| compound | space group | case | method | remark | isotropic ¹³C hyperfine coupling a [MHz] | axial ¹³C hyperfine coupling b (A∥ = a + 2b) [MHz] |
|---|---|---|---|---|---|---|
| 3C-SiC | F-43m | interstitial H, 3C polytype, charge 0, spin 1/2, about Cs symmetry, nucleus: C with 4 Si at 1.88 to 1.89 Å, 3.56 Å from the atom with the most spin, mean of 3 alike | r2SCAN on HSE06 geometries | this charge is never the stable one; the cell is far too small for this state; in a test radical the isotropic part was over 25% off the all-electron value | 21.8 | 0.09 |